DFT results

## clean germanium (001) surface with a 2×1 reconstruction, reaction Si2Cl6(g) → Si2Cl5* + Cl* (dissociative adsorption; the two halves go to facing atoms of two dimer rows) at whichever two nearby dimer atoms give the lowest path (bare Ge and bare Ge), lateral cell area of 2.56 nm²
r2SCAN+rVV10 results
Si-Ge bond length of the newly formed bond in the product: 2.37 angstrom
Cl-Ge bond length of the newly formed bond in the product: 2.21 angstrom